First-principles data

Task: estimate the transition-state theory on HSE06-D3(BJ)//r2SCAN+rVV10 result for the reaction Ru(tmm)(CO)3 → Ru(tmm)(CO)2* + CO (Ru(tmm)(CO)3 = tricarbonyl(trimethylenemethane)ruthenium) at a full inhibitor layer of benzoic acid (bound by PhCOOH + OH* → C7H5O2* + H2O; 0.7 per nm²) on methylated amorphous SiO2 (a model of SiOCH), with 2.8 Si-CH3 and 1.4 OH per nm² (1.45 nm² cell, gas at 10 Pa) (remark: not checked against measurements; one patch of a glass that a learned potential made; the slab may have a lower form; with estimated vibrations).
Answer: Arrhenius activation energy of the reaction from the adsorbed state (250 °C) 1.73 eV, log10 of the rate constant of the reaction from the adsorbed state in s⁻¹ (250 °C) -3.6, log10 of the reverse rate constant in s⁻¹ (250 °C) 8.5, Arrhenius activation energy of desorption of the gaseous product (250 °C) 0.34 eV, log10 of the rate constant of desorption of the gaseous product in s⁻¹ (250 °C) 10.7 and log10 of the reaction probability per collision (250 °C) -15.6